r2SCAN+rVV10 gives the band of the symmetric C-H stretch of CH3 bonded to Mo (one mode per cell) at the reacting site after the step O-MoCl4* + AlMe3 → O-MoMeCl3* + AlMe2Cl (earlier: MoCl5 binds at O-H and loses Cl as HCl) on α-cristobalite SiO₂(101) surface with 4.9 single silanol groups per nm² (simulation cell of 1.6 nm²) (remark: the product may have lower forms) an avg. bond length (stretching bonds) of 1.097 angstrom and a Cartesian IFC between the bonded atoms in the bond direction of 29.6 eV/Å².